* cubic LaMg(100) deposited on hexagonal BeO(10-10): r2SCAN+rVV10 shortest distance across 2.61 Å, interface dipole -0.13 eV
* VRh/6H-SiC(000-1) contact: r2SCAN with HSE06 band edges (remark: this method failed its lab check) electron barrier 1.31 eV, hole barrier 1.59 eV
* In(101) on CaWO4(112) (scheelite structure): r2SCAN+rVV10 spacing 1.94 Å
* cubic LaPb3(100) deposited on tetragonal Ba2ZrO4(001): r2SCAN+rVV10 shortest distance across 2.32 Å, interface dipole 2.56 eV
* AlAs0.25P0.75/AlAs0.5P0.5 on GaP(001): HSE06 with spin–orbit coupling electron barrier from the first layer into the second 0.053 eV, hole barrier from the first layer into the second -0.177 eV, theoretical first layer's gap 1.975 eV, theoretical second layer's gap 1.852 eV
* Al3Sc(111) on LiYF4(112): r2SCAN+rVV10 spacing 1.96 Å
* Al0.0625Ga0.9375Sb/In0.9375Al0.0625As on GaAs0.1875Sb0.8125(001): HSE06 with spin–orbit coupling electron barrier from the first layer into the second -0.914 eV, hole barrier from the first layer into the second 0.658 eV, theoretical first layer's gap 0.697 eV, theoretical second layer's gap 0.441 eV
* tetragonal Mn3Ga(001) contact on rhombohedral MnTiO3(01-12): r2SCAN+rVV10 with HSE06 band edges (remark: this method failed a lab check: a barrier's change between two metals on one substrate) electron barrier 1.15 eV, hole barrier 2.21 eV